Simulation summary

HSE06 with spin-orbit coupling gives Ba2OsH6 (Fm-3m) a ΔE_valley (VBM, HSE06) of 0.000 meV and a direct–fundamental bandgap difference ΔE_g in HSE06 with SOC of 0.31 eV.